First-principles data

Compound & Case & Theory & Remark & Chemical shift ΔE$_b$ of the fluorine 1s binding energy relative to fluorine bonded to silicon in SiF$_4$ vapour [eV] \\
\hline
fluorinated (001) surface of monoclinic HfO$_2$ with a bridging F coverage of 7.6 nm⁻² & F atom (bonded to Si; one of 2 alike) of intact adsorbed SiF4, adsorption density 0.95 nm⁻² & HSE06 ΔSCF on r2SCAN+rVV10 geometries & not checked against measurements; one of several forms of this termination; the surface is metastable, as it has a lower form; at best metastable, as a reacted form is lower & -2.40 \\